rocksalt TiN, neutral N vacancy defect (VN) | r2SCAN with the RPA's correction | RPA-corrected vacancy formation energy of the most electronegative element: 2.84 eV